Calculated properties

With HSE06 + transition-state theory with r²SCAN prefactors, we obtain for O-vacancy defect in a-In-Ga-Zn-O of metal composition In:Ga:Zn = 2:3:1 (atomic) (structure 1, 174 atoms per cell) (remark: a learned potential made the glass; not checked against measurements) a log₁₀ D$_{q}$ (cm² s⁻¹), q = +2, at 100 °C of -23.7, a log₁₀ D$_{q}$ (cm² s⁻¹), q = +2, at 200 °C of -18.9, a log₁₀ D$_{q}$ (cm² s⁻¹), q = +2, at 300 °C of -15.7 and a log₁₀ D$_{q}$ (cm² s⁻¹), q = +2, at 400 °C of -13.6.